Computed values

ZrNi2Ga on 4H-SiC(0001); r²SCAN; interfacial energy 1.44 J/m^2
PdSi on Si(110), with segregated B; r²SCAN with HSE06 band edges (remark: this method failed its lab check); ΦBn 0.84 eV; ΦBp 0.28 eV
Ca(111)/CdSiAs₂(110); r²SCAN+rVV10 (remark: this method failed a lab check: work of separation); work of separation 1.78 J/m^2
Al(001) contact on Si(001) with interfacial Si replaced by N, 1.69×10¹⁴ atoms/cm²; HSE06 (remark: another sort of site lies lower; the contact is strongly strained; a lone dopant may differ; an idealized interface; the same calculation in r2SCAN failed its lab check); energy with respect to the main interfacial site when replacing Si in the silicon interior 2.56 eV; dopant energy on the Si lattice site in the third Si atomic layer from the interface, relative to the primary interface site 1.65 eV; substitutional impurity energy in the first atomic plane of silicon, referenced to the principal interfacial site 0.00 eV; E(interstitial at interface) − E(main interface site) -0.14 eV
film of Rh(111) on Y₂Si₂O₇(110); r²SCAN+rVV10 with HSE06 band edges; ΦBn 2.83 eV
film of Al₃Sc(111) on IrO₂(100); r²SCAN+rVV10 (remark: the interface didn't stay intact); interfacial separation -0.68 Å
Se substituting for Si at the NiSi(001)/Si(001) interface, 1.12×10¹⁴ atoms/cm²; r²SCAN (remark: a nearly equal site gives another shift; the contact is strongly strained; an idealized interface; this method failed its lab check); energy with respect to the main interfacial site when replacing Si in the silicon interior 1.94 eV; ΔE (substituting for Si in Si atomic layer 7, with respect to the main interfacial site) 1.80 eV; dopant energy on the Si lattice site in the third Si atomic layer from the interface, relative to the primary interface site 0.36 eV; energy difference ΔE (substitutional site in the 2nd Si atomic plane minus main interfacial site) 0.02 eV; substitutional impurity energy in the first atomic plane of silicon, referenced to the principal interfacial site 0.00 eV; dopant energy on the Si sublattice deep inside NiSi, relative to the primary interface site 1.84 eV
Pmc21 AlInN2(010) [wurtzite (10-10)] on F-43m BN(100); r²SCAN+rVV10 with HSE06 band edges; valence band lineup (AlInN₂ measured from BN) -0.92 eV; conduction band lineup (AlInN₂ measured from BN) -4.20 eV